First-principles data

Formula  Space group  Method  Bulk modulus [GPa]  lab value
NaBa2WO4N  P4mm  r2SCAN  90  -
CaPrSiBr  R3m  r2SCAN+rVV10  37  -
CaO2 (calcium dioxide)  C2/c  r2SCAN+rVV10  107  -
FePdP6  C2/m  r2SCAN  147  -
BiTiVO6  P2_12_12  r2SCAN  99  -
Nb2Ru4CdSn  I41/amd  r2SCAN+rVV10  239  -
B2O3 (diboron trioxide)  Imm2  r2SCAN  156  B2O3 (amorphous): bulk modulus 12.1 GPa (293 K)
Lu6SeS4  C2/m  r2SCAN  95  -
GaAs5  Pna21  r2SCAN+rVV10  31  -
Ca3(BO3)2  Pnnm  r2SCAN  102  -
GeSiSe3  C2/m  r2SCAN+rVV10  25  -
HoMg2S3  P-3m1  r2SCAN+rVV10  89  -
ZnCoS2  P-4m2  r2SCAN+rVV10  79  -
Ni3GaTe2  P63/mmc  r2SCAN+rVV10  122  -
Ba2HgS3  Pnma  r2SCAN  44  -
Zr4Nb4Ni  Cmc21  r2SCAN  128  -